Simulation summary

formula  symmetry  case  method  calculated band gap [eV]
Ru4RhAl5(101) slab  P4/m, no. 83  slab thickness = 10.8 Å  hybrid DFT (HSE06)  0.00